{"formula": "Ag2MgGaF7 weberite", "case": "(Ga_Mg + Mg_Ga) defect complex, charge: 0", "xc": "r2SCAN", "energy cost of swapping two nearby atoms [eV]": 0.34}
{"formula": "HfZr5C6", "sg": "C2/m, No. 12", "xc": "r2SCAN", "volume [Å³ per atom]": 13.0}